Simulation summary

Within r2SCAN, a (110) slab of ZnGaAlO4 (No. 74) is found to have a surface energy of 1.50 J/m2.
The (331) surface of MgAg7 (Fm-3m) was studied in r2SCAN, where its surface energy equals 1.04 J/m2.
Within r2SCAN+rVV10, the (110) surface of KSbTe (P21/m) (remark: perhaps lowered by a distortion) is found to have a surface energy of 0.23 J/m2.
Within r2SCAN, a (110) slab of PtZn4 (No. 63) is found to have a surface energy of 1.15 J/m2.